Simulation summary

crystal	space group	case	theory	result
MgBi4O8	P-1, no. 2	neutral missing bismuth atom (site 1 of 3), 26-atom cell	mBEEF	computed maximum bandgap in the neighbourhood of the Fermi energy 0.524 eV; computed gap between the highest occupied and lowest unoccupied levels 0.000 eV
Mg6MnGa2	-	(10-10) film, about 14 Å thick (on the ordered crystal's own axes), with In for the outermost Ga	DFT (PBEsol)	work function φ 3.92 eV
HgAlSCl	P3m1, no. 156	-	MACE-MPA-0 (machine-learned potential)	elastic modulus C44 1.37 GPa; Poisson's ratio (Voigt–Reuss–Hill average) 0.330
TaNb2W3 (110)	P4/mmm, no. 123	6.8 Å film	HISS+SOC	computed E_g 0.00 eV